{"compound": "tetragonal Au₄Sn₂BiSb", "space_group": "I4/mmm, #139", "method": "r2SCAN", "Re(ε) at 633 nm": -25, "imaginary part of the relative permittivity at 633 nm": 25}
{"compound": "PtCu6Au5", "space_group": "Immm", "method": "r2SCAN", "Re(ε) at 633 nm": -11, "imaginary part of the relative permittivity at 633 nm": 12}
{"compound": "tetragonal Sn₄TeSe₄", "space_group": "I4/m, #87", "method": "r2SCAN+rVV10", "Re(ε) at 633 nm": 21, "imaginary part of the relative permittivity at 633 nm": 16}
{"compound": "orthorhombic Ba₃MgGa", "space_group": "Cmcm, #63", "method": "r2SCAN+rVV10", "Re(ε) at 633 nm": -4.7, "imaginary part of the relative permittivity at 633 nm": 12}
{"compound": "tetragonal Sc₄CoIn₃", "space_group": "P4/mmm, #123", "method": "r2SCAN", "Re(ε) at 633 nm": 4.8, "imaginary part of the relative permittivity at 633 nm": 17}
{"compound": "monoclinic Ca₂AgAl₆", "space_group": "C2/m, #12", "method": "r2SCAN", "Re(ε) at 633 nm": -9.3, "imaginary part of the relative permittivity at 633 nm": 28}
{"compound": "orthorhombic ordered LaIn₂.₅Ga₀.₅", "space_group": "Amm2, #38", "method": "r2SCAN", "Re(ε) at 633 nm": -15, "imaginary part of the relative permittivity at 633 nm": 26}
{"compound": "cubic Sr₅Ir₆O₁₈", "space_group": "Im3̄, #204", "method": "r2SCAN", "Re(ε) at 633 nm": 3.8, "imaginary part of the relative permittivity at 633 nm": 0.87}
{"compound": "CsUSe2", "space_group": "R-3m", "method": "r2SCAN+rVV10", "Re(ε) at 633 nm": 3.9, "imaginary part of the relative permittivity at 633 nm": 0.97}
{"compound": "orthorhombic Cs₂Au₃Sb₄", "space_group": "Fmmm, #69", "method": "r2SCAN+rVV10", "Re(ε) at 633 nm": 12, "imaginary part of the relative permittivity at 633 nm": 11}
{"compound": "tsumoite (BiTe)", "method": "r2SCAN+rVV10", "Re(ε) at 633 nm": 17, "imaginary part of the relative permittivity at 633 nm": 55}
{"compound": "tetragonal MgV₃Ru₄", "space_group": "P4/mmm, #123", "method": "r2SCAN", "Re(ε) at 633 nm": 16, "imaginary part of the relative permittivity at 633 nm": 50}
{"compound": "cubic Fe₂HfSn", "space_group": "Fm3̄m, #225", "method": "r2SCAN", "Re(ε) at 633 nm": 3.9, "imaginary part of the relative permittivity at 633 nm": 13}
{"compound": "hexagonal Mg₃IrPd₂In₃", "space_group": "P6̄2m, #189", "method": "r2SCAN", "Re(ε) at 633 nm": -9.7, "imaginary part of the relative permittivity at 633 nm": 14}
{"compound": "tetragonal YbMnO₄", "space_group": "I4₁/amd, #141", "method": "r2SCAN+U", "Re(ε) at 633 nm": 5.8, "imaginary part of the relative permittivity at 633 nm": 0.71}
{"compound": "HfZrNiCu", "space_group": "Amm2", "method": "r2SCAN", "Re(ε) at 633 nm": -3.4, "imaginary part of the relative permittivity at 633 nm": 18}